Calculated properties

[PBE0-D3(BJ)] gaseous Zr(iBu)4: d_Zr-C (central atom-ligand bond) = 2.225 angstrom, q_IAO of the central Zr = 1.43 e, q_Bader(Zr), central atom = 2.18 e
[ωB97X-D3(BJ)] bimolecular gas-phase exchange ZrCl4 + Al(C2H5)3 → Zr(C2H5)Cl3 + Al(C2H5)2Cl: d(Zr–C) of the new bond in the first product = 2.15 angstrom, MBO(Zr–C) for the new bond in the first product = 1.04, net atomic charge of Zr in the first product by Hirshfeld partitioning = 0.61 e, length of the newly formed Al–Cl bond in the second product = 2.11 angstrom, Mayer bond order of the second product's new aluminum–chlorine bond = 1.14, q_Hirshfeld(Al) in product 2 = 0.56 e